Simulation summary

Calculations on Cr on Hf's site in HfZrO4 [Pc] (polar orthorhombic phase, Hf and Zr in alternate (001) planes, charge 0, spin 1, about C1 symmetry) with PBEsol on HSE06 geometries yield an integrated spin density summed over all Cr sites of 1.93 electrons, an integrated spin density summed over all Hf sites of 0.01 electrons, an integrated spin density summed over all O sites of 0.02 electrons and an integrated spin density summed over all Zr sites of 0.03 electrons.

With PBEsol on HSE06 geometries, we obtain for Cr on Zn's site in wurtzite ZnO [P63mc] (charge +1, spin 3/2, about Cs symmetry) an integrated spin density summed over all Cr sites of 2.58 electrons, an integrated spin density summed over all O sites of 0.27 electrons and an integrated spin density summed over all Zn sites of 0.16 electrons.